Calculated properties

Formula & Symmetry & Method & K$_{HSE06}$ [GPa] & Shear modulus calculated with the HSE06 hybrid functional [GPa] & HSE06 Young's modulus [GPa] \\
\hline
bismuth aluminum oxide (Bi$_{3}$Al$_{5}$O$_{12}$) & Ia$\bar{3}$d & HSE06 & 172 & 86 & 221 \\
chalcopyrite zinc silicon arsenide & - & HSE06 & 76 & 47 & 118 \\
strontium oxide (SrO$_{3}$) & Aea2 & HSE06 & 64 & 19 & 52 \\